C in No. 148, (10-11) facet, 10.3 Å film, hydrogen-capped by GGA-PBEsol → nucleus-to-nucleus film thickness excluding hydrogen atoms 9.369 Å, minimum interatomic distance excluding H atoms 1.455 Å
ordered Sn0.25Ge0.75 in No. 156, (11-20) facet, 8.3 Å film, hydrogen-capped by GGA-PBEsol → nucleus-to-nucleus film thickness excluding hydrogen atoms 6.412 Å, minimum interatomic distance excluding H atoms 2.449 Å
zinc-blende SiGe in F-43m, (110) surface, 17.7 Å film, hydrogen-capped by GGA-PBEsol → nucleus-to-nucleus film thickness excluding hydrogen atoms 15.66 Å, minimum interatomic distance excluding H atoms 2.390 Å
hexagonal-diamond Ge, (0001) facet, 16.7 Å film, hydrogen-capped by GGA-PBE → nucleus-to-nucleus film thickness excluding hydrogen atoms 14.10 Å, minimum interatomic distance excluding H atoms 2.476 Å
hexagonal diamond Si, (0001) facet, 6.4 Å film, hydrogen-capped by GGA-PBE → nucleus-to-nucleus film thickness excluding hydrogen atoms 3.918 Å, minimum interatomic distance excluding H atoms 2.353 Å